crystal & symmetry & case & method & remark & result \\
\hline
amorphous Si$_3$N$_4$ with surface densities of 4.3 F per nm² and 4.3 NH per nm² & - & surface N atom (bonded to H and Si, and to W of the adsorbate; level with the adsorbate-free surface's top heavy atom) beside reacted WF6 (split into F5W (on N) and F (on Si)), adsorption density 0.86 nm⁻² & r2SCAN on r2SCAN+rVV10 geometries & one small patch, and a learned potential made the glass; the surface is metastable, as it has a lower form; other products may be lower & Bader charge on N in the ground state -1.57 e; N Bader charge (core-hole state, incl. hole charge) -1.37 e \\
monoclinic HfO2 & P21/c & Sn on Hf's site next to interstitial N, charge +1, atom: N with 2 O at 1.46 to 1.52 Å and 2 Hf at 2.15 to 2.43 Å, part of the defect & DFT-r2SCAN & - & ground-state Bader charge of N -0.16 e \\
clean (10$\bar{1}$0)-oriented GaN surface & - & N atom (in C2H6N; bonded to 2 C, and to Ga of the surface) of reacted SiH(NMe2)3 (split into C4H13N2Si (on Ga and N) and C2H6N (on Ga)), adsorption density 1.01 nm⁻² & r2SCAN on r2SCAN+rVV10 geometries & other products may be lower & Bader charge on N in the ground state -1.27 e; N Bader charge (core-hole state, incl. hole charge) -1.19 e; screening electrons gained by the adsorbate with the core hole (Bader count, which overstates charge transfer) 0.28 \\